r2SCAN run on In-Ga-Zn oxide (amorphous, 1:4:1 metal atomic ratio), Ga atom (bonded to 5 O; 3.64 Å from the defect) at an O vacancy holding one H (charge +1; as H on metal; the missing O was bonded to 2 Ga and 1 Zn; nearest metals Ga at 1.7 Å, Ga at 2.2 Å, Zn at 2.7 Å, Ga at 2.9 Å and Ga at 3.5 Å) (remark: not checked against measurements; a learned potential made the glass; without the cell's charged background, about 0.2 eV higher per unit of positive charge; with the core hole its sign may differ) finished: initial-state Ga 1s core-level shift (CLS) from the mean Ga binding energy in the defect-free film = 0.28 eV, initial-state Ga 1s core-level binding energy shift relative to the same atom in the defect-free structure = 0.04 eV
r2SCAN run on am-Ga2O3, Ga atom (bonded to 5 O; 3.50 Å from the defect) at interstitial H (charge -1; as H on metal; nearest metals Ga at 1.6 Å, Ga at 2.8 Å, Ga at 2.9 Å, Ga at 3.0 Å and Ga at 3.2 Å) (remark: not checked against measurements; a learned potential made the glass; usually not the lowest form at this charge; without the cell's charged background, about 0.2 eV higher per unit of positive charge; with the core hole its sign may differ) finished: initial-state Ga 1s core-level shift (CLS) from the mean Ga binding energy in the defect-free film = 0.14 eV, initial-state Ga 1s core-level binding energy shift relative to the same atom in the defect-free structure = -0.28 eV
r2SCAN run on amorphous In-Ga-Zn oxide (In:Ga:Zn = 3:2:1), Ga atom (bonded to 4 O; 3.89 Å from the defect) at interstitial H (charge +1; as a hydroxyl; nearest metals Ga at 2.5 Å, In at 2.7 Å, Zn at 2.8 Å, Ga at 3.1 Å and In at 3.1 Å) (remark: not checked against measurements; a learned potential made the glass; includes a lasting rearrangement of the glass; without the cell's charged background, about 0.2 eV higher per unit of positive charge; with the core hole its sign may differ) finished: initial-state Ga 1s core-level shift (CLS) from the mean Ga binding energy in the defect-free film = 0.24 eV, initial-state Ga 1s core-level binding energy shift relative to the same atom in the defect-free structure = 0.02 eV
r2SCAN run on amorphous Ga-Zn-O with Ga:Zn = 1:1, Ga atom (bonded to 5 O; 3.37 Å from the defect) at interstitial H (charge +1; as a hydroxyl; nearest metals Zn at 2.5 Å, Ga at 2.5 Å, Zn at 2.5 Å, Zn at 2.6 Å and Ga at 2.8 Å) (remark: not checked against measurements; a learned potential made the glass; includes a lasting rearrangement of the glass; without the cell's charged background, about 0.2 eV higher per unit of positive charge; with the core hole its sign may differ) finished: initial-state Ga 1s core-level shift (CLS) from the mean Ga binding energy in the defect-free film = 0.05 eV, initial-state Ga 1s core-level binding energy shift relative to the same atom in the defect-free structure = 0.03 eV
r2SCAN run on amorphous Ga-Zn-O with Ga:Zn = 2:1, Ga atom (bonded to 4 O; 2.42 Å from the defect) at an O vacancy holding two H (charge +2; as one H on metal and a hydroxyl; the missing O was bonded to 2 Ga and 2 Zn; nearest metals Ga at 1.9 Å, Zn at 1.9 Å, Ga at 2.4 Å, Zn at 2.5 Å and Zn at 3.3 Å) (remark: not checked against measurements; a learned potential made the glass; without the cell's charged background, about 0.2 eV higher per unit of positive charge; with the core hole its sign may differ) finished: initial-state Ga 1s core-level shift (CLS) from the mean Ga binding energy in the defect-free film = 0.49 eV, initial-state Ga 1s core-level binding energy shift relative to the same atom in the defect-free structure = 0.36 eV
r2SCAN run on am-InGaZnO4, Ga atom (bonded to 4 O; 3.18 Å from the defect) at an O vacancy (charge +2; the missing O was bonded to 3 In; nearest metals In at 2.1 Å, In at 2.2 Å, In at 2.4 Å, Ga at 3.2 Å and In at 3.3 Å) (remark: not checked against measurements; a learned potential made the glass; without the cell's charged background, about 0.2 eV higher per unit of positive charge; with the core hole its sign may differ) finished: initial-state Ga 1s core-level shift (CLS) from the mean Ga binding energy in the defect-free film = 0.06 eV, initial-state Ga 1s core-level binding energy shift relative to the same atom in the defect-free structure = 0.18 eV
r2SCAN run on In-Ga-Zn oxide (amorphous, 2:3:1 metal atomic ratio), Ga atom (bonded to 4 O; 3.99 Å from the defect) at interstitial H (charge +1; as a hydroxyl; nearest metals Ga at 2.6 Å, In at 2.7 Å, In at 2.7 Å, Zn at 3.2 Å and Ga at 3.2 Å) (remark: not checked against measurements; a learned potential made the glass; includes a lasting rearrangement of the glass; without the cell's charged background, about 0.2 eV higher per unit of positive charge; with the core hole its sign may differ) finished: initial-state Ga 1s core-level shift (CLS) from the mean Ga binding energy in the defect-free film = 0.11 eV, initial-state Ga 1s core-level binding energy shift relative to the same atom in the defect-free structure = 0.03 eV
r2SCAN run on amorphous Ga-Zn-O with Ga:Zn = 5:1, Ga atom (bonded to 4 O; 2.72 Å from the defect) at interstitial H (charge -1; as H on metal; nearest metals Ga at 1.5 Å, Ga at 2.7 Å, Ga at 2.8 Å, Ga at 3.2 Å and Zn at 3.4 Å) (remark: not checked against measurements; a learned potential made the glass; usually not the lowest form at this charge; without the cell's charged background, about 0.2 eV higher per unit of positive charge; with the core hole its sign may differ) finished: initial-state Ga 1s core-level shift (CLS) from the mean Ga binding energy in the defect-free film = -0.17 eV, initial-state Ga 1s core-level binding energy shift relative to the same atom in the defect-free structure = 0.13 eV
r2SCAN run on In-Ga-Zn oxide (amorphous, 1:1:2 metal atomic ratio), Ga atom (bonded to 4 O; 3.35 Å from the defect) at an O vacancy (charge 0; the missing O was bonded to 2 In and 1 Ga; nearest metals Ga at 1.5 Å, In at 1.7 Å, In at 2.2 Å, Ga at 3.3 Å and Ga at 3.5 Å) (remark: not checked against measurements; a learned potential made the glass; with the core hole its sign may differ) finished: initial-state Ga 1s core-level shift (CLS) from the mean Ga binding energy in the defect-free film = -0.17 eV, initial-state Ga 1s core-level binding energy shift relative to the same atom in the defect-free structure = -0.16 eV
r2SCAN run on amorphous Ga-Zn-O with Ga:Zn = 1:2, Ga atom (bonded to 4 O; 3.64 Å from the defect) at interstitial H (charge -1; as H on metal; nearest metals Zn at 1.6 Å, Zn at 2.0 Å, Zn at 2.7 Å, Zn at 2.9 Å and Zn at 3.0 Å) (remark: not checked against measurements; a learned potential made the glass; usually not the lowest form at this charge; includes a lasting rearrangement of the glass; without the cell's charged background, about 0.2 eV higher per unit of positive charge; with the core hole its sign may differ) finished: initial-state Ga 1s core-level shift (CLS) from the mean Ga binding energy in the defect-free film = 0.02 eV, initial-state Ga 1s core-level binding energy shift relative to the same atom in the defect-free structure = 0.03 eV
r2SCAN run on In-Ga-Zn oxide (amorphous, 1:3:2 metal atomic ratio), Ga atom (with a share of the trapped electrons; neighbours O at 1.83, 1.86 and 1.94 Å; nearest metal Ga at 2.39 Å; 1.69 Å from the defect) at an O vacancy (charge 0; the missing O was bonded to 2 Ga and 1 Zn; nearest metals Ga at 1.7 Å, Ga at 1.7 Å, Zn at 2.8 Å, Ga at 3.2 Å and Ga at 3.3 Å) (remark: not checked against measurements; a learned potential made the glass; with the core hole its sign may differ) finished: initial-state Ga 1s core-level shift (CLS) from the mean Ga binding energy in the defect-free film = 0.11 eV, initial-state Ga 1s core-level binding energy shift relative to the same atom in the defect-free structure = 0.29 eV
r2SCAN run on In-Ga-Zn oxide (amorphous, 1:2:1 metal atomic ratio), Ga atom (bonded to 4 O; 3.13 Å from the defect) at an O vacancy holding two H (charge 0; as two H on metals; the missing O was bonded to 2 Ga and 1 Zn; nearest metals Ga at 1.7 Å, Zn at 2.6 Å, Ga at 2.6 Å, Ga at 3.1 Å and Ga at 3.1 Å) (remark: not checked against measurements; a learned potential made the glass; includes a lasting rearrangement of the glass; with the core hole its sign may differ) finished: initial-state Ga 1s core-level shift (CLS) from the mean Ga binding energy in the defect-free film = 0.18 eV, initial-state Ga 1s core-level binding energy shift relative to the same atom in the defect-free structure = 0.10 eV
r2SCAN run on amorphous In-Ga oxide (In:Ga = 2:1), Ga atom (bonded to 5 O; 3.98 Å from the defect) at an O vacancy (charge 0; the missing O was bonded to 3 In and 1 Ga; nearest metals In at 2.0 Å, In at 2.1 Å, In at 2.1 Å, Ga at 2.3 Å and Ga at 4.0 Å) (remark: not checked against measurements; a learned potential made the glass; it may ionize in a larger cell; with the core hole its sign may differ) finished: initial-state Ga 1s core-level shift (CLS) from the mean Ga binding energy in the defect-free film = -0.13 eV, initial-state Ga 1s core-level binding energy shift relative to the same atom in the defect-free structure = 0.05 eV
r2SCAN run on amorphous In-Ga-O with In:Ga = 3:1, Ga atom (bonded to 4 O; 3.56 Å from the defect) at interstitial H (charge -1; as H on metal; nearest metals Ga at 1.6 Å, In at 2.4 Å, In at 3.1 Å, In at 3.3 Å and Ga at 3.6 Å) (remark: not checked against measurements; a learned potential made the glass; usually not the lowest form at this charge; includes a lasting rearrangement of the glass; without the cell's charged background, about 0.2 eV higher per unit of positive charge; with the core hole its sign may differ) finished: initial-state Ga 1s core-level shift (CLS) from the mean Ga binding energy in the defect-free film = 0.00 eV, initial-state Ga 1s core-level binding energy shift relative to the same atom in the defect-free structure = 0.04 eV
r2SCAN run on amorphous In-Ga-Zn oxide (In:Ga:Zn = 10:1:1), Ga atom (bonded to 5 O; 3.78 Å from the defect) at an O vacancy holding one H (charge +1; as H on metal; the missing O was bonded to 4 In; nearest metals In at 2.0 Å, In at 2.5 Å, In at 2.6 Å, In at 3.4 Å and In at 4.2 Å) (remark: not checked against measurements; a learned potential made the glass; without the cell's charged background, about 0.2 eV higher per unit of positive charge; with the core hole its sign may differ) finished: initial-state Ga 1s core-level shift (CLS) from the mean Ga binding energy in the defect-free film = -0.04 eV, initial-state Ga 1s core-level binding energy shift relative to the same atom in the defect-free structure = -0.08 eV
r2SCAN run on amorphous In-Ga-O with In:Ga = 1:2, Ga atom (bonded to 4 O; 2.43 Å from the defect) at an O vacancy holding two H (charge +2; as one H on metal and a hydroxyl; the missing O was bonded to 3 Ga; nearest metals Ga at 2.0 Å, Ga at 2.1 Å, Ga at 2.3 Å, Ga at 2.8 Å and Ga at 3.1 Å) (remark: not checked against measurements; a learned potential made the glass; without the cell's charged background, about 0.2 eV higher per unit of positive charge; with the core hole its sign may differ) finished: initial-state Ga 1s core-level shift (CLS) from the mean Ga binding energy in the defect-free film = -0.24 eV, initial-state Ga 1s core-level binding energy shift relative to the same atom in the defect-free structure = 0.02 eV
r2SCAN run on In-Ga-Zn oxide (amorphous, 5:1:3 metal atomic ratio), Ga atom (bonded to 4 O; to 6 O without the defect; 3.17 Å from the defect) at interstitial H (charge -1; as H on metal; nearest metals Zn at 1.7 Å, Zn at 1.9 Å, In at 2.3 Å, Ga at 2.4 Å and Zn at 3.1 Å) (remark: not checked against measurements; a learned potential made the glass; usually not the lowest form at this charge; without the cell's charged background, about 0.2 eV higher per unit of positive charge; with the core hole its sign may differ) finished: initial-state Ga 1s core-level shift (CLS) from the mean Ga binding energy in the defect-free film = 0.31 eV, initial-state Ga 1s core-level binding energy shift relative to the same atom in the defect-free structure = 0.51 eV
r2SCAN run on amorphous In-Ga oxide (In:Ga = 1:5), Ga atom (bonded to 5 O; 3.82 Å from the defect) at an O vacancy holding one H (charge +1; as H on metal; the missing O was bonded to 3 Ga; nearest metals Ga at 1.9 Å, Ga at 2.1 Å, Ga at 2.4 Å, Ga at 3.4 Å and Ga at 3.6 Å) (remark: not checked against measurements; a learned potential made the glass; includes a lasting rearrangement of the glass; without the cell's charged background, about 0.2 eV higher per unit of positive charge; with the core hole its sign may differ) finished: initial-state Ga 1s core-level shift (CLS) from the mean Ga binding energy in the defect-free film = 0.04 eV, initial-state Ga 1s core-level binding energy shift relative to the same atom in the defect-free structure = 0.15 eV
r2SCAN run on In-Ga-Zn oxide (amorphous, 5:1:6 metal atomic ratio), Ga atom (bonded to 4 O; 3.72 Å from the defect) at an O vacancy holding two H (charge 0; as two H on metals; the missing O was bonded to 4 Zn; nearest metals Zn at 1.9 Å, Zn at 1.9 Å, Zn at 1.9 Å, Zn at 2.2 Å and Ga at 3.5 Å) (remark: not checked against measurements; a learned potential made the glass; with the core hole its sign may differ) finished: initial-state Ga 1s core-level shift (CLS) from the mean Ga binding energy in the defect-free film = 0.32 eV, initial-state Ga 1s core-level binding energy shift relative to the same atom in the defect-free structure = -0.08 eV
r2SCAN run on In-Ga-Zn oxide (amorphous, 3:1:1 metal atomic ratio), Ga atom (bonded to 4 O; 3.91 Å from the defect) at an O vacancy holding two H (charge 0; as two H on metals; the missing O was bonded to 3 In and 1 Zn; nearest metals In at 2.1 Å, In at 2.1 Å, Zn at 2.3 Å, In at 2.5 Å and Zn at 2.9 Å) (remark: not checked against measurements; a learned potential made the glass; with the core hole its sign may differ) finished: initial-state Ga 1s core-level shift (CLS) from the mean Ga binding energy in the defect-free film = -0.32 eV, initial-state Ga 1s core-level binding energy shift relative to the same atom in the defect-free structure = -0.05 eV
r2SCAN run on amorphous In-Ga-Zn oxide (In:Ga:Zn = 4:1:1), Ga atom (bonded to 4 O; 3.91 Å from the defect) at an O vacancy (charge +2; the missing O was bonded to 4 In; nearest metals In at 2.2 Å, In at 2.5 Å, In at 2.5 Å, In at 2.6 Å and In at 3.1 Å) (remark: not checked against measurements; a learned potential made the glass; without the cell's charged background, about 0.2 eV higher per unit of positive charge; with the core hole its sign may differ) finished: initial-state Ga 1s core-level shift (CLS) from the mean Ga binding energy in the defect-free film = 0.21 eV, initial-state Ga 1s core-level binding energy shift relative to the same atom in the defect-free structure = 0.09 eV